ordered Ge0.875Si0.125 (R3), strained +2.25% in shear between [0001] and [1-100] by PET-MAD-S 1.6 (machine-learned potential) -> energy relative to the unstrained structure 1.543 meV per atom, tangential stress 1.060 GPa
barium boride (Pm-3m), biaxially strained by +3% in the (111) plane by PBEsol -> energy relative to the unstrained structure 19.25 meV per atom, average of the two in-plane principal stresses (tension taken as positive) 9.089 GPa
Nb3Sr2BaO9 (P4/mmm), biaxially strained by +1.6% in the (110) plane by PBE (remark: doubtful) -> energy relative to the unstrained structure 6.046 meV per atom
Ni2In3 (P-3m1), +1% biaxial strain in the (0001) plane by LDA (remark: doubtful) -> energy relative to the unstrained structure 2.653 meV per atom
Al2Mo (P4/mmm), biaxially strained by -0.75% in the (001) plane by EAM (force field) -> energy relative to the unstrained structure 0.692 meV per atom, average of the two in-plane principal stresses (tension taken as positive) -0.673 GPa
Ta2O5 (Cmmm), +1.5% biaxial strain in the (001) plane by PET-OMAD-S (machine-learned potential) -> energy relative to the unstrained structure 10.49 meV per atom, average of the two in-plane principal stresses (tension taken as positive) 7.833 GPa
In3Sb2As (P3m1), +0.75% shear strain between [0001] and [11-20] by SevenNet-0 (machine-learned potential) -> energy relative to the unstrained structure 0.073 meV per atom, tangential stress 0.091 GPa
PdPTe (Cm), uniaxially strained by +2% along [100], zero transverse strain by MACE-MPA-0 (machine-learned potential) (remark: doubtful: it relaxed to a cell whose proportions differ from the given one's by over 8%) -> energy relative to the unstrained structure 2.059 meV per atom, stress along the uniaxial loading direction (positive for tension) 1.444 GPa
Sn2PbBaO6 (Amm2), +1% (001) biaxial strain, out-of-plane dimension fixed by PBEsol -> energy relative to the unstrained structure 2.906 meV per atom, average of the two in-plane principal stresses (tension taken as positive) 3.320 GPa
Hg6SSe2Te3 (P3m1), strained +1.8% in shear between [0001] and [1-100] by Stillinger-Weber (force field) -> energy relative to the unstrained structure 0.465 meV per atom, tangential stress 0.266 GPa
Mo2W2Nb3 (Fmm2), biaxially strained by +1.5% in the (001) plane by PET-OMat-S (machine-learned potential) -> energy relative to the unstrained structure 7.234 meV per atom, average of the two in-plane principal stresses (tension taken as positive) 4.364 GPa
ordered Ge1.5Si1.5N4 (C2), uniaxial strain ε = -1.2% along [001] by PET-OMat-S+D3(BJ) (machine-learned potential) -> energy relative to the unstrained structure 1.025 meV per atom, stress along the uniaxial loading direction (positive for tension) -2.539 GPa
aluminum orthotantalate (C2/c), +2.25% (001) biaxial strain, out-of-plane dimension fixed by SevenNet-0 (machine-learned potential) -> energy relative to the unstrained structure 12.19 meV per atom, average of the two in-plane principal stresses (tension taken as positive) 8.261 GPa
MoHfO5 (Pm), uniaxial strain ε = +1.5% along [100] by PET-OMAD-S+D3(BJ) (machine-learned potential) -> energy relative to the unstrained structure 1.336 meV per atom, stress along the uniaxial loading direction (positive for tension) 2.068 GPa
ordered W0.75Mo0.25 (R-3m), biaxially strained by +2.4% in the (11-20) plane by PET-MAD-S 1.6 (machine-learned potential) -> energy relative to the unstrained structure 22.29 meV per atom, average of the two in-plane principal stresses (tension taken as positive) 9.036 GPa
Ag3LiS2 (Ibam), +1.5% uniaxial strain along [100], other dimensions held by CHGNet 0.3.0 (machine-learned potential) -> energy relative to the unstrained structure 0.363 meV per atom, stress along the uniaxial loading direction (positive for tension) 0.341 GPa
ordered In0.5Ga0.5AlO3 (R3), uniaxial strain ε = +2% along [0001] by PBEsol -> energy relative to the unstrained structure 3.331 meV per atom, stress along the uniaxial loading direction (positive for tension) 5.686 GPa
Ge2Sb2Se5 (Cm), biaxially strained by +0.8% in the (010) plane by optB88-vdW -> energy relative to the unstrained structure 0.793 meV per atom, average of the two in-plane principal stresses (tension taken as positive) 0.540 GPa
ZnHg6SeTe6 (R3m), uniaxial strain ε = +1% along [0001] by Stillinger-Weber (force field) -> energy relative to the unstrained structure 0.522 meV per atom, stress along the uniaxial loading direction (positive for tension) 0.521 GPa
ordered BaZr0.5Ti0.5O3 (Fm-3m), uniaxial strain ε = -0.5% along [110] by PET-OMAD-S (machine-learned potential) -> energy relative to the unstrained structure 0.252 meV per atom, stress along the uniaxial loading direction (positive for tension) -1.214 GPa
ordered Cs0.5Rb0.5Cl0.75Br0.25 (P4mm), biaxially strained by +0.8% in the (100) plane by PET-MAD-S 1.6 (machine-learned potential) -> energy relative to the unstrained structure 0.447 meV per atom, average of the two in-plane principal stresses (tension taken as positive) 0.267 GPa
SnGe (Pmna), +1% biaxial strain in the (001) plane, other dimensions held by GFN1-xTB (tight binding) -> energy relative to the unstrained structure 2.393 meV per atom, average of the two in-plane principal stresses (tension taken as positive) 1.289 GPa
ordered AlP0.5As0.5 (R3m), biaxially strained by +1% in the (0001) plane by r²SCAN+D3(BJ) -> energy relative to the unstrained structure 2.478 meV per atom, average of the two in-plane principal stresses (tension taken as positive) 1.848 GPa
Te4Se5 (P1), biaxially strained by +0.75% in the (100) plane by PBEsol -> energy relative to the unstrained structure 0.540 meV per atom, average of the two in-plane principal stresses (tension taken as positive) 0.450 GPa
Bi4PO4I (C2/m), biaxially strained by +2% in the (010) plane by SevenNet-l3i5 (machine-learned potential) -> energy relative to the unstrained structure 4.031 meV per atom, average of the two in-plane principal stresses (tension taken as positive) 1.514 GPa
tetragonal tungsten silicide (I4/mmm), uniaxial strain ε = -2.4% along [001] by PET-MAD-S 1.6 (machine-learned potential) -> energy relative to the unstrained structure 11.76 meV per atom, stress along the uniaxial loading direction (positive for tension) -11.98 GPa
tetragonal lead(II) titanate (P4mm), uniaxially strained by +2.4% along [110], zero transverse strain by LDA -> energy relative to the unstrained structure 6.683 meV per atom, stress along the uniaxial loading direction (positive for tension) 7.264 GPa
ordered Zr0.5Ti0.5O2 (Cm), +3% (001) biaxial strain, out-of-plane dimension fixed by rigid-ion Morse (force field) (remark: doubtful) -> energy relative to the unstrained structure 29.87 meV per atom, average of the two in-plane principal stresses (tension taken as positive) 10.55 GPa
InCo2Sb (C2/m), -4.5% (100) biaxial strain, out-of-plane dimension fixed by PET-OMAD-S (machine-learned potential) -> energy relative to the unstrained structure 71.02 meV per atom, average of the two in-plane principal stresses (tension taken as positive) -17.63 GPa
GeSi11 (Cm), -1.6% biaxial strain in the (001) plane by Tersoff (force field) -> energy relative to the unstrained structure 5.852 meV per atom, average of the two in-plane principal stresses (tension taken as positive) -2.931 GPa
akimotoite (MgSiO3) (R-3), -1.5% biaxial strain in the (0001) plane by rigid-ion Morse (force field) -> energy relative to the unstrained structure 6.511 meV per atom, average of the two in-plane principal stresses (tension taken as positive) -7.749 GPa
NiPtTi2Si4 (Pm), biaxially strained by -0.5% in the (001) plane by PET-OMat-S (machine-learned potential) -> energy relative to the unstrained structure 0.486 meV per atom, average of the two in-plane principal stresses (tension taken as positive) -1.012 GPa